Simulation summary

| formula | symmetry | system | method | remark | defect formation enthalpy ΔH_f [eV] |
|---|---|---|---|---|---|
| CMo5N7Nb3 | Pm | neutral Nb vacancy (V_Nb) (site 1 of 3), 32-atom cell, from the pure elements | r2SCAN | - | 2.04 |
| Sc6AsP2Sb3 | C2/m | neutral Sb-on-P antisite, 36-atom cell, from the pure elements | LDA | doubtful: it includes the strain energy of another functional's geometry | 0.95 |